DFT results

Calculations on a neutral Cs vacancy (site 3 of 3) in ordered Cs1.5Rb0.5CdPb [Pm] (32-atom host supercell, chemical potentials taken from the elemental phases) with r²SCAN yield a ΔE_f of 1.09 eV.